According to DFT (PBEsol), the (10-10) surface plane of AlNi3U2 [P6_3/mmc] (t_film = 4.5 Å) has a workfunction of 3.51 eV.

At the SOGGA level, La(i)[0] in Co10HfLa [Pmmm] (24 atoms/cell) shows a DOS near EF (about ±0.4 eV) of 1.368 states/eV per atom, a spin polarization P close to the Fermi level of -60.33 %, a total spin moment ms of the cell of 23.81 μB and a maximum local spin moment of 1.514 μB.

At the HSE06 hybrid DFT level, the (010) surface plane of Mo3Ti4 [Cm] (t_film = 4.7 Å) shows a DOS near EF (about ±0.2 eV) of 0.785 states/eV per atom.

According to PET-MAD-S 1.6 (machine-learned potential), PbSSe5Sn5 [Cm] (remark: doubtful: the cell and its end members may not have kept one structure) has a mixing enthalpy with respect to C2/m PbSn5Se6 and C2/m PbSn5S6 of -0.420 meV atom⁻¹.

According to MS0, Au(Ni) (3-fold site) in Ge4NbNi3Ti4 [Pm] (site fraction 1/6) (remark: doubtful: it includes the strain energy of another functional's geometry) has a substitution energy E_sub of 0.21 eV.

At the HSE06 hybrid DFT level, W-site vanadium in B2 MoW [Pm-3m] (site fraction 1/16) shows a substitution energy E_sub of -0.64 eV.

At the HSE06 hybrid DFT level, the (100) surface plane of FeHf6Ni [I4/mmm] (t_film = 6.7 Å) shows a calculated Eg of 0.00 eV.

According to vdW-DF2, the (0001) surface of MoPt3Ni3 [P63/m] (8.6 Å film) has a DOS near EF (about ±0.2 eV) of 1.050 states/eV per atom.

According to HSE06 hybrid DFT, the (10-10) surface of Ti3Co2Cu3 [P-62m] (11.2 Å film) has a calculated Eg of 0.00 eV.

According to PET-OMAD-S (machine-learned potential), Sc(Ag)[0] (next to 5 Ag, 3 Sc and 2 Y) in Ag4ScY [Cmmm] (36-atom cell, μi = μi(pure element)) has a formation enthalpy of 1.09 eV.

At the HSE06 hybrid DFT level, Ti(Ga) in GaLiSe4Zn2 [I-42m] (site fraction 1/4) (remark: doubtful) shows a calculated width of the largest electronic gap close to EF of 1.971 eV.

According to MACE-MPA-0 (machine-learned potential), Ge(As) (site 5 of 8) in Al4As8Ga3In [Cm] (site fraction 1/24) has a substitution energy E_sub of 1.43 eV.

According to HSE06+D3(BJ), As(Bi) (3-fold site) in AtBi [C2/m] (site fraction 1/12) (remark: doubtful: it includes the strain energy of another functional's geometry) has a substitution energy E_sub of 0.16 eV.

At the DFT (PBEsol) level, Cd(Tl) in I3Li2Tl [P-4m2] (site fraction 1/4) shows a total spin moment ms of the cell of 0.980 μB and a maximum local spin moment of 0.506 μB.

According to r2SCAN meta-GGA, the (11-20) surface plane of CdHgSSe [P3m1] (t_film = 4.2 Å) has a mean NN distance of 2.500 angstrom, a slab thickness d between the centres of the outermost atoms of 2.756 angstrom and a separation of the closest pair of atoms of 2.464 angstrom.

At the HSE06 hybrid DFT level, VNi2Si3 [P-4m2] (remark: doubtful: it includes the strain energy of another functional's geometry) shows an enthalpy of formation of -0.33 eV/atom.

At the DFT (PBEsol) level, the (100) surface of Zn6S5Te [C2] (11.6 Å film) shows an IP of 5.65 eV.

At the HSE06 hybrid DFT level, BaCa2O12Sr3Tc2 [P-4] (remark: doubtful: the run may have ended in a false, metastable or unconverged electronic or spin state) shows a DOS near EF (about ±0.4 eV) of 0.346 states/eV per atom.

At the r2SCAN+SOC level, the (101) surface plane of Mo3Nb2Ta [P4/mmm] (t_film = 12.1 Å) shows a workfunction of 3.69 eV.

At the HSE06 hybrid DFT level, LaNNi [P4_2/mmc] shows a DOS near EF (about ±0.4 eV) of 0.169 states/eV per atom, a Voigt–Reuss–Hill shear modulus of 50.43 GPa, a VRH Young's modulus of 134.0 GPa, a c11 of 261.3 GPa, a c12 of 79.83 GPa and a c13 of 70.73 GPa.

According to HSE06 hybrid DFT, Te(Ti)[0] in half-Heusler FeTeTi (48 atoms/cell) has a calculated width of the largest electronic gap close to EF of 1.047 eV and a calculated energy gap between occupied and unoccupied states of 1.047 eV.

At the HSE06 hybrid DFT level, Rb substituting for Ba (4-fold site) in Ba3YSb3 [C2/c] (1 in 12) shows a calculated width of the largest electronic gap close to EF of 0.706 eV and a calculated energy gap between occupied and unoccupied states of 0.000 eV.

At the r2SCAN meta-GGA level, V(Te)[0] (site 2 of 2) in PdTe2 [Pnma] (24 atoms/cell) shows a mean outward NN displacement Δr around the defect of 0.147 angstrom and a largest displacement of a host atom of 0.445 angstrom.

According to PET-OMat-S (machine-learned potential), Na(Hf) in hexagonal B2Hf (site fraction 1/8) has a substitution energy E_sub of 4.35 eV.

According to GFN1-xTB (tight binding), NbTi3O8 [Cm] has a DOS near EF (about ±0.4 eV) of 0.514 states/eV per atom.

At the r2SCAN+D3(BJ) level, a sheet of HfTiS2Se2 [Pm] (1 layer) shows an enthalpy of formation of -1.48 eV/atom.

At the GAM level, V(Ba)[0] (9-fold site) in Ba3O6Ti2 [I4/mmm] (44 atoms/cell) shows a DOS near EF (about ±0.4 eV) of 0.386 states/eV per atom.

At the DFT (PBEsol) level, Cu(Pt) (site 2 of 2) in orthorhombic Pt3Si (site fraction 1/24) shows a DOS near EF (about ±0.4 eV) of 0.290 states/eV per atom.

At the r2SCAN meta-GGA level, Cl(O) (next to 2 Ru) in Ba3O9Ru2Zr [P6_3/mmc] (site fraction 1/18) shows a unit cell dimension a of 5.849 angstrom, a c-axis lattice parameter of 14.41 angstrom, a ⟨dNN⟩ (dopant site, 2-fold coordination) of 2.367 angstrom and an atomic volume change ΔΩ/Ω0 of 2.735 %.

At the r2SCAN+rVV10 level, the (110) surface of V5CoPt4 [P4/mmm] (3.8 Å film) shows an E_surf of 3.00 J m-2.

At the BLYP+D3 level, Cu2Ga2SeTe3 [Cm] (remark: doubtful: it includes the strain energy of another functional's geometry) shows an enthalpy of formation of -0.29 eV/atom.

According to HISS, the (101) surface plane of Cd2GeSe4 [I-42m] (t_film = 10.5 Å) has an electron affinity χ of 3.84 eV.